| crystal | space group | case | theory | remark | result |
|---|---|---|---|---|---|
| gaseous TiCp(NMe2) | - | name: (cyclopentadienyl)(dimethylamido)titanium | ωB97M-V//ωB97X-D3(BJ) | - | ground state multiplicity M 3 |
| one Ag atom filling a single Co vacancy 0.2 Å beneath the Al/Co-terminated (110) facet of CoAl | - | - | rev-vdW-DF2 | this method missed its lab check on pure metals | incorporation energy of Ag in place of Co with respect to crystalline Ag and ferromagnetic crystalline Co 0.04 eV; solute segregation energy (zero at the corresponding site 4.1 Å deep, negative where this site is more stable) -1.91 eV |
| a Si dangling bond (backed by three Si) near the interface of Al2O3/SiO2 on Si(001) | - | 0.7 Å into the Si from interface 4, the lower (001) face of Si against SiO2 | TASK | one site in one model; the same calculation in HSE06 failed its lab check | effective correlation energy U_eff at charge state 0 1.01 eV |
| step HI* + O* → OH* + I* on Ru(0001) with a preadsorbed O coverage of 11.8 nm⁻² | - | surface cell area 1.02 nm² | r2SCAN+rVV10//rev-vdW-DF2 | the same calculation in rev-vdW-DF2 missed its lab check on clean surfaces' barriers | E_act vs. separately adsorbed reactants 0.38 eV; reverse reaction barrier with respect to separately adsorbed products 1.71 eV; transition-state destabilisation relative to the clean surface, both energies referenced to the gas (positive = less stable) 1.78 eV |
| gas-phase dissociative ionization e⁻ + ScH(OMe)2 → ScH(OMe) + OCH3⁺ (rearranged) + 2 e⁻ | - | - | CCSD(T)//ωB97X-D3(BJ) | not checked against measurements | thermodynamic threshold energy at 0 K 12.43 eV |
| an SnS-type monolayer of GeS | - | at -2% biaxial strain, in a form with the polar displacement turned along the zigzag axis, on the polar form's lattice | GGA-PBEsol | not checked against measurements | E − E_polar 60.68 meV per 4-atom cell |
| S substituting for Sc at the Σ5 (310)[001] symmetric tilt grain boundary in L12 Al3Sc | - | 0.95 solute atoms per nm² | GGA-PBEsol | not checked against measurements | segregation energy at the most favourable site relative to the corresponding bulk Al3Sc site, negative if bound -1.64 eV |
| near-interfacial V_O defect with one N atom added, a-HfO2 on a-InGa3Zn2O8 | - | 0.2 Å into the a-HfO2 from interface 1 | HSE | one site in one model; this method missed its lab check | isotropic N-14 hyperfine coupling constant of the atom with the largest spin density, charge state 0 22.6 MHz |
| wurtzite AlN co-doped with Mg (12.5% of cation sites) and Ti (12.5% of cation sites) | - | relaxed lattice parameters and positions (zero stress), one Al36Mg6Ti6N48 SQS, no configurational averaging | r2SCAN+rVV10 | - | cell volume normalised by the number of cation sites 21.68 Å^3; c/a ratio 1.572; average internal parameter u 0.3865 |
| glassy AlF3 | - | reaction Al(hfac)2* + F* + Hhfac(g) → Al(hfac)3* + HF(g) at a top Al atom (originally bonded to 5 F), 1.39 nm² surface cell | ωB97M-V//r2SCAN+rVV10 | not checked against measurements; a state may be metastable; crowded by its periodic images; one site of one small amorphous model | reaction energy for uptake of the ligand 0.57 eV |
| pristine (-111) facet of m-HfO2 | - | C atom (bonded to O and Mo, and to O of the surface) of intact adsorbed Mo(CO)6, θ = 0.76 nm⁻² | r2SCAN on r2SCAN+rVV10 geometries | - | Q_Bader of C (ground state) 1.23 e |
| ZrO2 glass | - | one H2O molecule, at the minimum-energy site of one simulation cell, centre 1.54 Å from the closest atom of the guest-free glass, closest contact H···O = 1.49 Å | r2SCAN on r2SCAN+rVV10 geometries | not checked against measurements; a learned potential made the glass; bonds of the glass change; for the intact gas, which may also react with the glass | incorporation energy relative to the isolated gas species (negative if bound) -0.53 eV |
| Ag-doped Σ3 (111)[1-10] symmetric tilt grain boundary in bcc Mo | - | one segregated atom for every 0.69 nm² of boundary | r²SCAN | only its sign was checked against measurements | Rice-Wang change in work of separation per solute atom, solute at its most stable site on either fracture surface (negative if embrittling) -0.99 eV; change in work of separation per unit area (solute at its most stable site on either fracture surface) -0.23 J/m² |
| α-cristobalite SiO2(101) with 4.9 single silanols per nm² | - | N atom (in C2H8NOSi; bonded to 2 C and Si) of the adsorbed product of the step O-SiH(NMe2)2* + H2O → O-SiH(NMe2)(OH)* + HNMe2 (earlier: SiH(NMe2)3 binds at O-H and loses NMe2 as HNMe2), coverage 0.61 per nm² | r2SCAN on r2SCAN+rVV10 geometries | the product may have lower forms | Q_Bader of N (ground state) -1.56 e; Bader charge of N with the core hole (hole charge included) -1.33 e; gain in QTAIM electron population of the adsorbate due to the core hole (exaggerates the charge transfer) 0.08 |
| lanthanum-doped Hf0.5Zr0.5O2, antipolar orthorhombic phase (Pbca), 6.25% of cation sites doped, 1.56% of oxygen sites vacant as compensation | - | εxx = εyy = -2% referred to the polar phase's (001) plane, this phase's own lowest-energy orientation, one SQS realization, Hf15Zr15La2O63 | GGA-PBEsol | not checked against measurements | shortest cell edge in the pseudocubic setting 4.959 Å; intermediate edge length of the pseudocubic cell 5.166 Å; long-axis lattice parameter of the pseudocubic cell 5.272 Å |
| the aqueous conversion of [InF3(OH)(H2O)2]⁻ (octahedral, singlet) to [InF3(OH)(H2O)]⁻ (trigonal bipyramidal, singlet) | - | balanced by liquid water | LC-ωPBE-D3(BJ)/SMD//B3LYP-D4 with no outer waters | not checked against measurements | ΔG°(25 °C) -0.4 kJ mol⁻¹ |
| amorphous SiOCN with 11% H (modelled as Si40O40N18C10H14) | - | one Kr atom, at one cell's lowest site, centred 2.8 Å from the nearest atom of the undisturbed glass, closest contact Kr to H 2.80 Å | r2SCAN+rVV10 | not checked against measurements; the glass is a bond-switching model | incorporation energy relative to the isolated gas species (negative if bound) -0.33 eV; ΔZPE of dissolution 0.01 eV |
| gas-phase reaction SiCl3OH → SiCl3O + H | - | - | PBE0-D3(BJ) | not checked against measurements | ΔrH(298 K) 496.3 kJ mol⁻¹; reaction entropy at 298 K and 1 bar 115 J/(mol K) |
| amorphous multicomponent oxide with In, Ga and Zn cations in a mole ratio of 1:3:2 | - | O atom (bonded to 3 Ga at 1.85 to 1.94 Å), non-defective cell, melt-quench realization 1 | r2SCAN with semicore states | such values missed their lab check; a learned potential made the glass | oxygen-17 quadrupolar coupling C_Q 5.16 MHz |
| InP(100)-(2×2), ending in P dimers with one H each | - | etch step *In + *PH + HF(g) + H2O(g) → *In-F + *PH-H + H2O(g) (HF splitting its H-F bond over In and PH, with H2O as the proton's relay), 1.39 nm² surface cell | r2SCAN+rVV10 | not checked against measurements | joint adsorption energy of both molecules prior to reaction, with negative values for bound states -1.10 eV; overall reaction energy, separated reactants to separated products -0.66 eV; reaction energy with products still adsorbed, relative to the separated reactants -1.18 eV; product desorption energy 0.52 eV |
| gas-phase reaction IrHF5 → IrF4 + HF | - | - | transition-state theory on CCSD(T)//PBE0-D3(BJ) | not checked against measurements; a lower saddle may have been missed | lg(k∞/s⁻¹) at T = 200 °C 5.6; lg(k∞/s⁻¹) at T = 300 °C 7.1; lg(k∞/s⁻¹) at T = 400 °C 8.1 |
| gas-phase reaction BMe2(dmae) → BMe2 + dmae | - | dmae: 2-dimethylaminoethoxo | PBE0-D3(BJ) | not checked against measurements | reaction enthalpy for bond cleavage at 298 K 546.3 kJ mol⁻¹; reaction entropy at 298 K and 1 bar 235 J/(mol K) |
| a-In-Ga-Zn-O (In:Ga:Zn = 3:2:1) containing an O_i defect | - | local structure when q = 0: peroxide unit, O–Ga/O–In = 1.86/2.18 Å for one O and 2.16/2.17 Å for the other, EC − EF = 0, energy referred to ½O2 | r²SCAN | a learned potential made the glass; not checked against measurements, and a related check on crystals missed; a single hole may be bound too weakly; one site in one model; includes a lasting rearrangement of the glass | energy of formation for charge state -1 0.20 eV |
| anatase (TiO2) | - | Mg-on-Ti substitution complexed with a N-on-O substitution, ground-state structure at each charge state q | DD-r2SCAN | the supercell may bias an open shell's anisotropy; not checked against measurements | slope of the defect formation energy versus biaxial strain in the (001) plane (tensile positive) for charge state 0 -139 meV/%; minimum ∂E_form/∂ε over orientations, uniaxial tension along [100] with lateral relaxation, charge state 0 -117 meV/%; rate of change of the formation energy with uniaxial-stress tensile strain along [100], q = 0, highest value over orientations 6 meV/% |
| pristine GaN(10-10) | - | O atom (in C2H3O2; bonded to C, and to Ga of the surface; one of 2 alike) of reacted acetic acid (split into C2H3O2 (on Ga) and H (on N)), θ = 1.01 nm⁻² | HSE06 ΔSCF on r2SCAN+rVV10 geometries | its lab check passed, but had no case like this; other products may be lower | O 1s BE (vs. E_vac of the adsorbate-free surface, one-point calibration to experiment) 537.46 eV |
| La1 Ni2 Si1 | R-3m | crystal structure from r2SCAN | r2SCAN + spin-orbit coupling | - | ⟨vF⟩ 5.88 ×10⁵ m/s |
| Pt2Te3 | R-3m | r2SCAN structure | PBEsol + Boltzmann transport with a constant mean free path | not checked against measurements; without dispersion, so weakly bound layers or chains may lie too far apart | three-axis-averaged transverse orbital Δρ/ρ(0) at Bℓ = 100 T nm (ℓ the mean free path) 2.5 %; three-axis-averaged transverse orbital Δρ/ρ(0) at Bℓ = 1000 T nm (ℓ the mean free path) 68 %; relative resistivity change from orbital motion in a longitudinal magnetic field, averaged over three axes at Bℓ = 100 T nm 2.5 %; relative resistivity change from orbital motion in a longitudinal magnetic field, averaged over three axes at Bℓ = 1000 T nm 60 % |
| orthorhombic-phase Hf0.5Zr0.5O2 layer contacted on both sides by tungsten (001) | - | W atom (bonded to 13 W at 2.66 to 3.27 Å and 1 Zr at 3.58 Å; 1.5 Å into the electrode from the electrode's outer plane that the polarization points away from) in a stack | LAK ΔSCF on r2SCAN geometries | atoms' shifts narrowly missed their lab check; one small model of the interface | W 4f7/2 binding energy relative to the Fermi level, calibrated to one measured line 31.07 eV; W 4f binding energy shift relative to the average peak position in the electrode interior 0.06 eV |
| O₂Si-back-bonded Si dangling bond near the SiO2/Si(001) interface of model 2 | - | 0.9 Å into the amorphous SiO2 from interface 1, total charge 0, reaction: Si• + H2 → Si-H + H | RPBE | one path at one site in one model; the end is hardly a minimum; the same calculation in HSE06 missed its lab check | activation energy of the reverse reaction 0.02 eV; EFS − EIS 1.02 eV |
| Al6 Re1 | Cmcm | antisite Re on the Al sublattice, Al on Wyckoff site 8f | r2SCAN + defect scattering theory | not checked against measurements; only the initial slope, as a whole at.% may add far less | direction-averaged residual resistivity per atomic percent in the dilute limit 97.4 μΩ cm per at.%; dilute-limit defect resistivity per at.% for current along a 142 μΩ cm per at.%; dρ_0,b/dc (c → 0) 80.7 μΩ cm per at.%; c-axis residual resistivity per atomic percent in the dilute limit 69.6 μΩ cm per at.% |
| second transition state in the aqueous cleavage of the Si-Cl bond of SiH3-Cl by water (helped by HF) | - | 3 further explicit waters, etchant at 1 mol/L, associative path; at this point: Si-Cl breaks and 4 H transfers | ωB97M-V/SMD//B3LYP-D4 | - | WBI of the Si–Cl bond to the leaving group 0.30; q_IAO(central Si) 0.93 e; partial charge on the leaving chlorine from intrinsic atomic orbital analysis -0.71 e |
| diamond cubic Si | Fd-3m | interstitial C next to interstitial C, charge -1, spin 1/2, about Cs symmetry, nucleus: Si with 1 C at 1.79 Å and 3 Si at 2.33 to 2.38 Å, 1.79 Å from the atom with the most spin | r2SCAN on HSE06 geometries | - | spin-up minus spin-down electron count in the atom's Voronoi cell 0.009 electrons |